When C substituting for N in rock-salt TiN (Fm-3m) (1 in 16) is calculated with DFT (LDA), the near-Fermi-level density of states (DOS, window half-width ≈ 0.4 eV) is 0.388 states/eV per atom.
When a sheet of BiSbSe2Te (R3m) (3 layers) is calculated with optB88-vdW, the electron affinity χ is 4.9 eV.
When TaRuNiAl (P4mm, no. 99) is calculated with DFT-PBEsol, the volume is 14 Å³ per atom.
We ran DFT-PBE on Pt3NiSi4 (Pmc2_1, no. 26) and found that its calculated energy band gap is 0.0 eV.